First-principles data

- Y2RuCo3 in R-3m: HISS density of states within about 0.2 eV of the Fermi level 0.232 states/eV per atom, spin polarisation near the Fermi level 64.50 %, largest spin moment on one atom 1.859 μB
- Pt8Ga in I4/mmm: DFT-LDA density of states within about 0.2 eV of the Fermi level 0.982 states/eV per atom
- CsKTl2Pb2 in P4mm: SCAN+rVV10 (remark: doubtful) density of states within about 0.2 eV of the Fermi level 0.315 states/eV per atom
- HgS in Fm-3m, on the lattice of PbS: r2SCAN+rVV10 density of states within about 0.2 eV of the Fermi level 0.591 states/eV per atom, mean Fermi velocity 4.021 10⁵ m/s
- dhcp Pd in P63/mmc, +1.6% uniaxial strain along [11-20]: HSE density of states within about 0.2 eV of the Fermi level 1.112 states/eV per atom, mean Fermi velocity 4.115 10⁵ m/s, energy relative to the unstrained cell -16.55 meV/atom, uniaxial stress, positive in tension -3.422 GPa
- TiRhAl2 in I4/mmm, 4.5 GPa: TPSS density of states within about 0.2 eV of the Fermi level 0.793 states/eV per atom, mean Fermi velocity 2.323 10⁵ m/s, spin polarisation near the Fermi level 77.51 %, largest spin moment on one atom 0.922 μB
- NbCd3 in Pm-3m: WC density of states within about 0.2 eV of the Fermi level 0.441 states/eV per atom, mean Fermi velocity 4.635 10⁵ m/s
- SnGeSi in P-3m1, +1.8% shear deformation between [11-20] and [1-100]: GGA-PBEsol density of states within about 0.2 eV of the Fermi level 0.059 states/eV per atom, energy relative to the unstrained cell 1.003 meV/atom, shear stress 0.680 GPa
- YCu3P in I4mm: r²SCAN density of states within about 0.2 eV of the Fermi level 0.345 states/eV per atom, shear modulus (Hill average) 49.98 GPa, Young's modulus (Hill average) 132.2 GPa, elastic constant C11 200.6 GPa, elastic constant C12 65.98 GPa, elastic constant C13 105.1 GPa
- LaHfNi2Ge2 in P-3m1: HSEsol+SOC density of states within about 0.2 eV of the Fermi level 0.358 states/eV per atom
- BaCuAlSi2 in I-4m2: HSE12s density of states within about 0.2 eV of the Fermi level 0.171 states/eV per atom
- alpha-titanium, -2% [0001] uniaxial strain: HSE density of states within about 0.2 eV of the Fermi level 0.562 states/eV per atom, mean Fermi velocity 4.376 10⁵ m/s, energy relative to the unstrained cell 3.995 meV/atom, uniaxial stress, positive in tension -3.782 GPa
- La3In2 in Immm, -2.4% equibiaxial strain in (010): r²SCAN density of states within about 0.2 eV of the Fermi level 0.734 states/eV per atom, energy relative to the unstrained cell 8.002 meV/atom, mean in-plane stress, positive in tension -1.772 GPa
- Pd5SnSe2 in I4/mmm: GAM density of states within about 0.2 eV of the Fermi level 0.443 states/eV per atom
- Au2Cu3In in P-6m2: r²SCAN density of states within about 0.2 eV of the Fermi level 0.273 states/eV per atom, Drude plasma energy (mean over directions) 7.235 eV, Drude plasma energy (in the basal plane) 7.293 eV, Drude plasma energy (along c) 7.119 eV, resistivity times mean free path, ρλ (mean over directions) 10.45 10⁻¹⁶ Ω m², resistivity times mean free path, ρλ (in the basal plane) 9.935 10⁻¹⁶ Ω m²
- YRh2B2 in Fddd, on the lattice of CaRh2B2: r²SCAN density of states within about 0.2 eV of the Fermi level 0.392 states/eV per atom